Calculations on a substitutional arsenic impurity at the selenium site (AsSe) in BeSe (space group P63mc) with the study of a defect (r²SCAN+rVV10, against HSE06's band edges, with one trapped carrier's self-interaction removed) yield a defect formation energy (DFE) with EF at the center of the band gap, under defect-favoring growth conditions of 0.20 eV.
With r²SCAN+rVV10, we obtain for Er9Zr2Co2Ni6Bi11 (space group C2) a B0 of 89 GPa.
With r2SCAN meta-GGA, we obtain for the (114) surface of ZrGaAlGe (space group I-4m2) an E_vac − EF of 4.19 eV.
With r2SCAN meta-GGA, we obtain for Ni4Pd5 (space group Immm) an E_form of 0.01 eV atom⁻¹.